First-principles data

We ran LAK on r²SCAN geometries on an In atom (neighbours O at 2.05, 2.06, 2.16, 2.25 and 2.42 Å; nearest metal Ga at 3.04 Å; 2.44 Å from the defect) at an O vacancy (charge +1; the missing O was bonded to 3 In; nearest metals In at 2.0 Å, In at 2.0 Å, In at 2.4 Å, Ga at 3.2 Å and In at 3.5 Å) in amorphous In-Ga-O with In:Ga = 1:1 (remark: a learned potential made the glass; this form is never the stable one in HSE06) and found that its s-channel spin population in the atom's projector augmented-wave sphere is 0.006 electrons, its p spin population ρp inside the atom's PAW sphere is 0.000 electrons and its d contribution to the atomic spin moment inside the PAW sphere is 0.001 electrons.
We ran HSE06 on r²SCAN geometries on an In atom (neighbours O at 2.05, 2.07, 2.11 and 2.12 Å; nearest metal Zn at 3.09 Å; 2.28 Å from the defect) at an O vacancy (charge +1; the missing O was bonded to 1 In, 1 Ga and 2 Zn; nearest metals Ga at 1.8 Å, Zn at 2.0 Å, In at 2.3 Å, Zn at 2.6 Å and Ga at 3.5 Å) in amorphous InGaZnO4 of low density (5.53 g/cm³) (remark: a learned potential made the glass; this form is never the stable one in HSE06) and found that its s-channel spin population in the atom's projector augmented-wave sphere is 0.016 electrons, its p spin population ρp inside the atom's PAW sphere is 0.007 electrons and its d contribution to the atomic spin moment inside the PAW sphere is 0.005 electrons.
We ran HSE06 on r²SCAN geometries on an In atom (neighbours O at 2.14, 2.14, 2.18, 2.23, 2.34 and 2.35 Å; nearest metal In at 3.13 Å; 4.42 Å from the defect) at an O vacancy (charge +1; the missing O was bonded to 3 In; nearest metals In at 2.0 Å, In at 2.0 Å, In at 2.2 Å, Ga at 3.5 Å and Zn at 3.7 Å) in a-InGaZnO (In:Ga:Zn = 3:1:2) (remark: a learned potential made the glass; this form is never the stable one in HSE06) and found that its s-channel spin population in the atom's projector augmented-wave sphere is 0.005 electrons, its p spin population ρp inside the atom's PAW sphere is 0.003 electrons and its d contribution to the atomic spin moment inside the PAW sphere is 0.001 electrons.
We ran DFT (r2SCAN) on an O atom (neighbours Ga at 1.82 Å (which has 4 O), Zn at 1.89 Å (4 O), Zn at 1.92 Å (4 O); 3.0 Å from the defect) at an O vacancy (charge +1; the missing O was bonded to 1 Ga and 2 Zn; nearest metals Zn at 1.8 Å, Ga at 1.8 Å, Ga at 2.8 Å, Zn at 2.9 Å and Zn at 3.4 Å) in a-InGaZnO (In:Ga:Zn = 1:3:6) (remark: a learned potential made the glass; it may ionize in a larger cell; this form is never the stable one in HSE06) and found that its s-channel spin population in the atom's projector augmented-wave sphere is 0.003 electrons and its p spin population ρp inside the atom's PAW sphere is 0.037 electrons.